First-principles data

| Formula | Space group | Functional | Surface energy σ [J m⁻²] |
|---|---|---|---|
| SrY$_{15}$Au$_{16}$ (211) surface | Fm$\bar{3}$m | r2SCAN | 1.09 |